[r2SCAN+SOC] 1T'-TaTe2 (C2/m), Sn substituting for Te (site 1 of 3), 2.78% Sn: density of states within about 0.4 eV of the Fermi level = 0.397 states/eV per atom
[GGA-PBEsol] Pd8Al7Ga (Cmmm), middle pair: density of states within about 0.4 eV of the Fermi level = 0.339 states/eV per atom, interaction energy of the pair (negative for attraction) = 0.002 eV
[HSEsol] Y6RhZn (C2/m): density of states within about 0.4 eV of the Fermi level = 0.956 states/eV per atom
[MGGAC] Zr5TaRu8Al2 (P2/m): density of states within about 0.4 eV of the Fermi level = 0.246 states/eV per atom
[TM] Ti5Si4 (P4_12_12), arsenic on the silicon site (site 2 of 2), 1 in 16: density of states within about 0.4 eV of the Fermi level = 0.600 states/eV per atom
[r²SCAN] Ag4SnBi (F-43m), silicon on the bismuth site, 1 in 4: density of states within about 0.4 eV of the Fermi level = 0.316 states/eV per atom
[r2SCAN+SOC] Sn4GeSi7 (Cm): density of states within about 0.4 eV of the Fermi level = 0.060 states/eV per atom
[r²SCAN] Ca2IrO4 (Cmmm), neutral vacancy on the oxygen sublattice (4-fold site), 28-atom cell: density of states within about 0.4 eV of the Fermi level = 0.444 states/eV per atom